Calculated properties

Within DFT (r2SCAN), LiGdAg15Al7B8O32 in P1, triclinic is found to have a ρ of 6.13 g/cm3, a ΔE vs. competing phases of 109 meV/atom and a cohesive energy (E_coh) of 5.25 eV atom⁻¹. Within r2SCAN+U, La16Ni7VO24F16 in P1, triclinic is found to have a ρ of 6.46 g/cm3 and a ΔE vs. competing phases of 128 meV/atom.